Simulation summary

We ran r2SCAN+rVV10 with HSE06 band edges on monolayer PtTe2 stacked on monolayer MoTe2 (remark: this method failed a lab check: barrier for holes) and found that its valence band step from the top layer to the bottom layer is -0.611 eV.
When monolayer HfNI stacked on monolayer ZrS3 is calculated with r2SCAN+rVV10 with HSE06 band edges (remark: this method failed a lab check: barrier for holes), the valence band step from the top layer to the bottom layer is -1.410 eV.
When monolayer MoTeS stacked on monolayer WSeTe is calculated with r2SCAN+rVV10 with HSE06 band edges (remark: unreliable, as it has next to no gap; this method failed a lab check: barrier for holes), the valence band step from the top layer to the bottom layer is 1.290 eV.
We ran r2SCAN+rVV10 with HSE06 band edges on monolayer MoSi2N4 stacked on monolayer MoSTe (remark: this method failed a lab check: barrier for holes) and found that its valence band step from the top layer to the bottom layer is 1.288 eV.
When monolayer PbBi2Te4 stacked on monolayer BiClTe is calculated with r2SCAN+rVV10 with HSE06 band edges (remark: this method failed a lab check: barrier for holes), the valence band step from the top layer to the bottom layer is -0.390 eV.
When monolayer ZrSeS stacked on monolayer MoTeS is calculated with r2SCAN+rVV10 with HSE06 band edges (remark: this method failed a lab check: barrier for holes), the valence band step from the top layer to the bottom layer is 0.002 eV.
We ran r2SCAN+rVV10 with HSE06 band edges on monolayer MoxW1−xTe2 (x = 0.5) stacked on monolayer PtSSe (remark: this method failed a lab check: barrier for holes) and found that its valence band step from the top layer to the bottom layer is -1.066 eV.
We ran r2SCAN+rVV10 with HSE06 band edges on monolayer Bi2Te2S stacked on monolayer ZrS3 (remark: this method failed a lab check: barrier for holes) and found that its valence band step from the top layer to the bottom layer is -0.954 eV.
We ran r2SCAN+rVV10 with HSE06 band edges on arsenene on ZrNI (remark: this method failed a lab check: barrier for holes) and found that its valence band step from the top layer to the bottom layer is 0.252 eV.
When Bi2Te3 on MoS2 is calculated with r2SCAN+rVV10 with HSE06 band edges (remark: this method failed a lab check: barrier for holes), the valence band step from the top layer to the bottom layer is -0.556 eV.
When WTe2 on Mo0.5W0.5Te2 is calculated with r2SCAN+rVV10 with HSE06 band edges (remark: this method failed a lab check: barrier for holes), the valence band step from the top layer to the bottom layer is -0.164 eV.
When monolayer antimonene stacked on monolayer SnS2 is calculated with r2SCAN+rVV10 with HSE06 band edges (remark: unreliable, as it has next to no gap; this method failed a lab check: barrier for holes), the valence band step from the top layer to the bottom layer is -2.432 eV.
When monolayer PdS2 stacked on monolayer HfS2 is calculated with r2SCAN+rVV10 with HSE06 band edges (remark: this method failed a lab check: barrier for holes), the valence band step from the top layer to the bottom layer is -0.636 eV.
We ran r2SCAN+rVV10 with HSE06 band edges on Mo0.5W0.5Se2 on CdI2 (remark: this method failed a lab check: barrier for holes) and found that its valence band step from the top layer to the bottom layer is -1.233 eV.
When monolayer ZrSe2 stacked on monolayer In2Se3-oct is calculated with r2SCAN+rVV10 with HSE06 band edges (remark: this method failed a lab check: barrier for holes), the valence band step from the top layer to the bottom layer is -0.867 eV.
We ran r2SCAN+rVV10 with HSE06 band edges on WSi2N4 on MoSeS (remark: this method failed a lab check: barrier for holes) and found that its valence band step from the top layer to the bottom layer is -0.615 eV.
We ran r2SCAN+rVV10 with HSE06 band edges on monolayer HfNI stacked on monolayer In2Se3-tet (remark: this method failed a lab check: barrier for holes) and found that its valence band step from the top layer to the bottom layer is -0.248 eV.
We ran r2SCAN+rVV10 with HSE06 band edges on Mo0.25W0.75S2 on WSTe (remark: this method failed a lab check: barrier for holes) and found that its valence band step from the top layer to the bottom layer is 1.294 eV.
When monolayer PtTeSe stacked on monolayer GaS is calculated with r2SCAN+rVV10 with HSE06 band edges (remark: this method failed a lab check: barrier for holes), the valence band step from the top layer to the bottom layer is -1.211 eV.
When monolayer MoxW1−xTe2 (x = 0.25) stacked on monolayer PtSTe is calculated with r2SCAN+rVV10 with HSE06 band edges (remark: this method failed a lab check: barrier for holes), the valence band step from the top layer to the bottom layer is -0.085 eV.
We ran r2SCAN+rVV10 with HSE06 band edges on monolayer HfSeS stacked on monolayer PdSe2 (remark: this method failed a lab check: barrier for holes) and found that its valence band step from the top layer to the bottom layer is 0.133 eV.
When monolayer PbI2 stacked on monolayer Sb2Te3 is calculated with r2SCAN+rVV10 with HSE06 band edges (remark: this method failed a lab check: barrier for holes), the valence band step from the top layer to the bottom layer is 1.639 eV.
We ran r2SCAN+rVV10 with HSE06 band edges on monolayer PdS2 stacked on monolayer PtTe2 (remark: this method failed a lab check: barrier for holes) and found that its valence band step from the top layer to the bottom layer is 1.627 eV.
When monolayer WTeS stacked on monolayer MoSTe is calculated with r2SCAN+rVV10 with HSE06 band edges (remark: this method failed a lab check: barrier for holes), the valence band step from the top layer to the bottom layer is 1.191 eV.